Relaxed structures from a DFT study of these cases:
- a Si dangling bond (backed by two O and one Si) with added Br near the interface of SiO2 on Si(001) (model 2)
- a Si dangling bond (backed by two O and one Si) near the interface of SiO2 on Si(001) (model 2)

They can include metastable forms and reference structures, such as a clean host or a free molecule. Learned potentials proposed many of the starting structures, and made any amorphous part.

A periodic cell (BrH5O84Si167), relaxed in r2SCAN:
257
Lattice="12.1738 0 0 0 12.1738 0 0.0833 -0.0539 29.9199" pbc="T T T"
H 12.122 8.178 0.055
Si 9.067 6.947 0.204
Si 7.023 10.744 0.536
Si 4.106 5.245 0.662
O 7.849 7.93 0.658
Si 0.931 0.404 0.812
O 8.603 5.572 0.924
H 3.524 1.23 1.114
Si 10.059 3.005 1.091
O 3.859 6.796 1.053
Si 11.162 7.753 1.088
O 2.041 11.419 1.139
Si 4.91 1.758 1.216
Si 0.022 4.094 1.217
Si 10.906 11.64 1.256
Si 7.312 8.839 1.935
O 2.982 9.097 1.882
Si 6.143 0.05 2.209
Si 8.731 4.588 2.228
Si 1.131 2.331 2.293
Si 4.734 3.757 2.366
Si 3.536 7.646 2.41
Si 9.918 1.146 2.48
Si 12.051 6.065 2.461
Si 10.99 9.652 2.463
Si 2.509 10.561 2.451
Si 6.735 4.27 3.531
Si 5.583 7.997 3.502
Si 7.925 0.658 3.632
Si 9.027 9.184 3.616
Si 4.349 11.494 3.611
Si 2.954 3.002 3.676
Si 1.792 6.673 3.701
Si 10.27 5.455 3.818
Si 0.633 10.219 3.825
Si 11.645 1.809 3.872
Si 6.125 6.123 4.893
Si 3.674 1.161 4.972
Si 7.305 2.474 4.987
Si 2.388 4.835 5.048
Si 9.634 7.346 5.041
Si 4.934 9.71 5.012
Si 8.487 10.99 5.013
Si 0.045 12.103 5.127
Si 10.969 3.652 5.154
Si 1.218 8.426 5.165
Si 5.483 1.826 6.347
Si 4.287 5.476 6.306
Si 1.891 0.559 6.416
Si 9.108 3.029 6.422
Si 7.851 6.7 6.401
Si 11.496 7.883 6.43
Si 3.099 9.09 6.4
Si 6.7 10.356 6.401
Si 10.331 11.536 6.4
Si 0.613 4.266 6.483
Si 6.092 0.008 7.736
Si 4.878 3.656 7.714
Si 3.675 7.269 7.743
Si 9.735 1.188 7.759
Si 1.247 2.394 7.769
Si 8.495 4.869 7.76
Si 12.137 6.085 7.815
Si 7.275 8.528 7.764
Si 10.933 9.724 7.778
Si 2.48 10.916 7.773
Si 7.916 0.58 9.11
Si 11.581 1.772 9.116
Si 3.064 3.034 9.114
Si 6.685 4.245 9.123
Si 1.828 6.711 9.119
Si 5.461 7.915 9.129
Si 9.104 9.117 9.121
Si 0.617 10.328 9.112
Si 4.289 11.568 9.119
Si 10.312 5.457 9.151
Si 3.666 1.2 10.492
Si 7.284 2.385 10.465
Si 10.935 3.593 10.458
Si 2.438 4.872 10.454
Si 6.097 6.097 10.471
Si 9.722 7.314 10.486
Si 1.221 8.532 10.505
Si 4.868 9.754 10.491
Si 8.523 10.942 10.49
Si 12.192 12.127 10.511
Si 9.111 2.952 11.815
Si 0.591 4.247 11.778
Si 4.273 5.481 11.811
Si 7.907 6.73 11.848
Si 6.693 10.365 11.844
Si 1.859 0.559 11.874
Si 5.481 1.787 11.869
Si 11.538 7.936 11.851
Si 3.041 9.182 11.864
Si 10.359 11.499 11.871
Si 1.235 2.438 13.126
Si 8.497 4.823 13.084
Si 12.117 6.066 13.123
Si 3.69 7.332 13.137
Si 9.704 1.126 13.217
Si 4.897 3.657 13.171
Si 7.349 8.598 13.222
Si 10.973 9.718 13.324
Si 6.032 12.122 13.269
Si 2.433 10.938 13.352
Si 11.594 1.79 14.449
Si 1.801 6.729 14.365
Si 3.062 3.043 14.479
Si 6.74 4.266 14.519
Si 10.264 5.424 14.46
Si 5.517 7.956 14.515
Si 7.864 0.507 14.614
Si 9.13 9.162 14.712
Si 0.595 10.344 14.761
Si 4.271 11.492 14.759
Si 2.528 4.976 15.689
Si 7.399 2.449 15.847
Si 10.966 3.599 15.771
Si 6.35 6.195 15.813
Si 3.64 1.289 15.931
Si 9.399 7.107 15.871
Si 1.164 8.342 15.95
Si 12.138 0.137 16.017
Si 4.869 9.553 16.14
Si 8.481 10.969 16.186
O 7.863 6.652 16.438
Si 0.595 4.488 16.957
Si 4.215 6.02 17.024
Si 5.536 1.996 17.148
Si 11.495 7.297 17.108
Si 9.35 2.616 17.188
Si 10.093 0.274 17.259
Si 1.784 0.907 17.333
Si 3.203 8.211 17.284
O 12.115 5.863 17.611
Si 6.746 9.937 17.616
O 5.966 0.802 18.146
O 5.303 3.315 18.073
H 2.162 11.956 18.226
Si 1.442 2.987 18.503
O 11.37 8.16 18.475
O 9.166 3.424 18.634
Si 4.253 4.383 18.689
O 2.983 8.526 18.885
O 2.875 3.588 19.021
Si 5.981 11.624 19.011
O 9.853 10.161 19.218
O 8.884 7.782 19.312
Si 7.325 8.289 19.371
Si 10.455 11.652 19.419
O 6.286 7.034 19.472
Si 10.258 8.639 19.522
O 4.492 11.387 19.611
O 0.474 2.89 19.799
O 12.026 11.655 19.871
O 4.853 4.905 20.094
Si 8.921 3.267 20.234
O 7.013 11.834 20.229
O 7.894 2.053 20.47
Si 2.938 8.32 20.493
O 9.615 0.109 20.654
Si 5.375 6.327 20.652
O 2.298 0.02 20.798
O 1.447 7.884 20.944
Si 8.093 0.546 21.013
O 10.318 2.923 20.967
O 8.261 4.551 20.977
O 4.078 7.256 20.96
O 10.976 8.615 20.956
Si 3.63 11.27 20.969
Si 11.896 2.735 21.212
O 3.231 9.73 21.209
Si 0.726 12.081 21.182
Br 7.161 9.12 21.462
Si 12.197 7.873 21.716
O 0.13 1.281 21.785
O 11.723 6.332 21.793
O 6.266 5.94 21.952
O 4.529 11.734 22.219
O 0.159 3.82 22.309
Si 7.346 4.779 22.313
O 0.649 10.943 22.299
H 7.899 0.434 22.46
O 6.635 3.379 22.751
Si 12.022 5.259 22.95
O 0.101 8.594 23.175
O 8.245 5.231 23.59
Si 12.216 10.17 23.563
O 1.156 5.782 23.719
Si 4.585 0.009 23.763
O 4.962 1.574 23.755
O 10.709 10.722 23.79
O 10.82 5.273 24.012
Si 6.126 2.625 24.095
O 3.131 11.909 24.421
Si 9.425 4.779 24.611
O 5.699 11.389 24.608
O 9.533 3.162 24.715
O 7.325 1.821 24.849
O 8.198 10.644 24.762
O 0.964 10.455 24.872
O 3.245 5.202 25.008
O 5.61 6.354 24.954
O 6.321 8.878 24.954
Si 9.723 11.083 25.021
O 5.509 3.744 25.073
O 9.674 0.526 25.229
Si 1.662 5.395 25.189
Si 6.72 10.393 25.341
Si 8.836 1.9 25.441
Si 4.753 5.092 25.492
Si 2.382 10.96 25.487
O 0.982 3.969 25.607
Si 6.051 7.599 25.883
O 3.32 9.698 25.875
O 9.212 5.447 26.074
O 1.293 6.613 26.196
O 10.293 10.164 26.223
O 2.917 2.439 26.562
O 7.387 7.242 26.72
O 0.454 1.547 26.81
Si 1.382 2.901 26.766
O 4.863 7.903 26.938
O 2.141 11.734 26.883
O 8.783 2.226 27.021
O 6.666 10.546 26.972
O 4.736 5.153 27.109
H 3.632 2.656 27.171
Si 8.285 6.019 27.271
Si 3.733 8.993 27.284
O 12.018 8.495 27.49
Si 1.095 7.426 27.585
Si 11.121 9.864 27.566
Si 0.897 0.221 27.666
O 7.311 4.809 27.761
O 11.993 11.205 27.844
O 2.426 8.295 27.929
O 5.435 2.915 28.076
O 1.141 3.684 28.143
Si 5.775 4.507 28.149
O 5.499 0.294 28.264
O 4.415 10.055 28.315
Si 5.829 10.868 28.352
O 9.28 0.143 28.492
Si 8.879 1.713 28.533
O 9.158 6.587 28.517
O 0.92 6.274 28.73
O 10.001 9.775 28.761
Si 5.864 1.673 29.04
O 1.267 0.734 29.161
O 7.458 1.815 29.293
Si 1.31 4.782 29.295
O 9.88 2.639 29.4
O 5.491 5.125 29.607
Si 9.389 11.085 29.581
O 2.882 4.715 29.746

A periodic cell (BrH5O84Si167), relaxed in HSE06:
257
Lattice="12.1738 0 0 0 12.1738 0 0.0833 -0.0539 29.9199" pbc="T T T"
H 12.101 8.159 0.075
Si 9.049 6.939 0.233
Si 7.029 10.741 0.556
Si 4.107 5.25 0.684
O 7.836 7.919 0.695
Si 0.933 0.401 0.838
O 8.6 5.566 0.956
Si 10.054 3.004 1.116
O 3.89 6.798 1.089
Si 11.145 7.745 1.114
H 3.527 1.225 1.169
Si 4.915 1.753 1.248
Si 0.012 4.095 1.242
O 2.045 11.425 1.173
Si 10.912 11.634 1.287
O 2.987 9.097 1.908
Si 7.311 8.841 1.962
Si 6.154 0.046 2.23
Si 1.13 2.333 2.308
Si 8.735 4.586 2.259
Si 4.742 3.757 2.383
Si 3.544 7.65 2.435
Si 9.924 1.144 2.503
Si 12.046 6.065 2.485
Si 10.992 9.646 2.487
Si 2.515 10.559 2.475
Si 5.588 8.005 3.527
Si 6.738 4.269 3.553
Si 9.029 9.186 3.636
Si 4.357 11.493 3.628
Si 7.932 0.657 3.652
Si 2.958 3.002 3.685
Si 1.793 6.674 3.715
Si 10.271 5.455 3.842
Si 0.636 10.216 3.843
Si 11.65 1.811 3.887
Si 6.13 6.125 4.907
Si 3.68 1.162 4.98
Si 7.309 2.474 5.002
Si 4.94 9.715 5.032
Si 8.492 10.992 5.03
Si 2.391 4.834 5.056
Si 9.636 7.349 5.057
Si 0.049 12.103 5.137
Si 10.974 3.651 5.17
Si 1.222 8.424 5.181
Si 4.29 5.477 6.312
Si 1.897 0.561 6.42
Si 5.487 1.827 6.356
Si 9.113 3.029 6.433
Si 7.854 6.702 6.413
Si 11.499 7.884 6.44
Si 3.103 9.092 6.411
Si 6.706 10.359 6.414
Si 10.337 11.536 6.409
Si 0.619 4.268 6.492
Si 6.096 0.011 7.742
Si 4.883 3.658 7.718
Si 3.68 7.268 7.747
Si 9.741 1.189 7.764
Si 1.254 2.395 7.772
Si 8.5 4.87 7.765
Si 12.142 6.086 7.821
Si 7.279 8.53 7.772
Si 10.939 9.726 7.784
Si 2.484 10.919 7.776
Si 7.922 0.582 9.11
Si 11.588 1.773 9.115
Si 3.07 3.036 9.114
Si 6.689 4.246 9.123
Si 1.833 6.714 9.119
Si 5.465 7.916 9.13
Si 9.109 9.119 9.123
Si 0.622 10.33 9.112
Si 4.293 11.571 9.119
Si 10.316 5.458 9.152
Si 3.671 1.202 10.489
Si 7.288 2.385 10.461
Si 10.94 3.593 10.453
Si 2.444 4.874 10.45
Si 6.104 6.099 10.467
Si 9.727 7.316 10.484
Si 1.226 8.534 10.502
Si 4.872 9.757 10.485
Si 8.528 10.945 10.486
Si 12.198 12.13 10.507
Si 9.118 2.951 11.805
Si 0.596 4.25 11.768
Si 4.28 5.484 11.802
Si 7.912 6.732 11.842
Si 11.544 7.94 11.845
Si 6.696 10.37 11.834
Si 1.864 0.562 11.867
Si 5.487 1.788 11.863
Si 3.046 9.186 11.857
Si 10.365 11.501 11.863
Si 1.239 2.442 13.112
Si 8.503 4.821 13.068
Si 12.122 6.067 13.11
Si 3.698 7.336 13.124
Si 9.709 1.127 13.205
Si 4.905 3.66 13.158
Si 7.354 8.605 13.206
Si 10.981 9.723 13.314
Si 2.439 10.941 13.341
Si 6.036 12.124 13.26
Si 1.807 6.734 14.343
Si 11.599 1.793 14.432
Si 10.271 5.42 14.44
Si 3.067 3.047 14.459
Si 6.749 4.263 14.502
Si 5.524 7.963 14.497
Si 7.872 0.505 14.598
Si 9.133 9.168 14.692
Si 0.604 10.349 14.748
Si 4.274 11.495 14.748
Si 2.536 4.983 15.662
Si 7.405 2.443 15.829
Si 10.972 3.598 15.755
Si 6.363 6.2 15.782
Si 9.405 7.109 15.837
Si 3.643 1.297 15.911
Si 1.172 8.343 15.927
Si 12.149 0.145 15.997
Si 4.876 9.556 16.124
Si 8.486 10.971 16.168
O 7.873 6.656 16.404
Si 0.602 4.498 16.929
Si 4.229 6.029 16.984
Si 5.538 2.002 17.127
Si 11.498 7.301 17.072
Si 10.104 0.274 17.23
Si 9.353 2.611 17.167
Si 1.787 0.931 17.315
Si 3.209 8.209 17.259
O 12.111 5.868 17.57
Si 6.749 9.955 17.599
O 5.32 3.337 18.027
O 5.94 0.814 18.139
H 2.166 11.989 18.216
O 11.371 8.162 18.436
Si 1.459 3.016 18.484
O 9.155 3.407 18.614
Si 4.275 4.401 18.651
O 2.981 8.495 18.863
O 2.9 3.607 18.976
Si 5.982 11.639 19.001
O 9.892 10.167 19.193
O 8.893 7.803 19.287
Si 7.337 8.308 19.353
Si 10.477 11.661 19.392
O 6.298 7.056 19.455
Si 10.275 8.642 19.494
O 4.508 11.388 19.622
O 0.518 2.948 19.797
O 12.043 11.687 19.851
O 4.872 4.922 20.056
Si 8.937 3.266 20.218
O 7.029 11.847 20.202
O 7.915 2.057 20.484
Si 2.944 8.305 20.471
O 9.629 0.112 20.62
Si 5.393 6.335 20.628
O 2.31 0.014 20.798
O 10.347 2.933 20.92
O 4.095 7.257 20.943
O 1.46 7.864 20.936
O 10.998 8.603 20.922
Si 8.113 0.542 20.996
O 8.283 4.545 20.974
Si 3.635 11.258 20.968
Si 11.92 2.767 21.192
O 3.225 9.72 21.177
Si 0.736 12.103 21.167
Br 7.182 9.129 21.436
Si 12.21 7.878 21.705
O 0.161 1.315 21.756
O 11.726 6.346 21.816
O 6.286 5.939 21.923
O 4.518 11.696 22.236
O 0.145 3.839 22.314
Si 7.358 4.777 22.3
O 0.622 10.982 22.293
H 7.927 0.404 22.441
O 6.634 3.387 22.74
Si 12.013 5.27 22.969
O 0.113 8.623 23.149
O 8.247 5.22 23.585
Si 12.218 10.191 23.556
O 4.988 1.556 23.731
O 1.143 5.78 23.748
Si 4.599 -0.003 23.77
O 10.71 10.722 23.813
O 10.81 5.281 24.027
Si 6.125 2.631 24.08
O 3.155 11.918 24.45
Si 9.416 4.787 24.626
O 5.716 11.381 24.613
O 9.537 3.176 24.754
O 8.205 10.63 24.798
O 7.327 1.853 24.851
O 0.98 10.47 24.852
O 5.474 3.742 25.042
O 3.23 5.22 25.034
O 5.602 6.353 24.964
O 6.323 8.873 24.982
Si 9.725 11.087 25.04
O 9.66 0.531 25.228
Si 1.648 5.401 25.217
Si 6.723 10.387 25.364
Si 8.832 1.907 25.457
Si 4.743 5.09 25.492
Si 2.383 10.972 25.497
O 0.976 3.978 25.644
Si 6.036 7.592 25.901
O 3.306 9.709 25.904
O 9.187 5.465 26.082
O 1.273 6.618 26.219
O 10.305 10.185 26.247
O 2.902 2.436 26.583
Si 1.375 2.907 26.798
O 7.358 7.231 26.753
O 0.442 1.56 26.856
O 4.838 7.896 26.939
O 2.121 11.748 26.885
O 8.777 2.205 27.04
O 6.654 10.55 26.991
O 4.744 5.133 27.107
H 3.619 2.639 27.189
Si 8.267 6.015 27.294
Si 3.723 8.991 27.301
O 12.014 8.505 27.517
Si 1.084 7.431 27.606
Si 11.122 9.874 27.592
Si 0.892 0.226 27.692
O 7.304 4.796 27.777
O 2.417 8.294 27.945
O 11.996 11.208 27.877
O 5.422 2.903 28.102
O 1.157 3.693 28.176
Si 5.768 4.493 28.16
O 5.479 0.281 28.3
O 4.419 10.034 28.337
Si 5.824 10.86 28.375
O 9.288 0.149 28.536
O 9.133 6.579 28.546
Si 8.87 1.711 28.558
O 0.909 6.28 28.75
O 10.002 9.784 28.782
Si 5.851 1.661 29.063
O 1.271 0.724 29.188
O 7.444 1.799 29.304
Si 1.301 4.794 29.324
O 9.854 2.647 29.43
O 5.473 5.118 29.609
Si 9.394 11.087 29.612
O 2.862 4.741 29.8
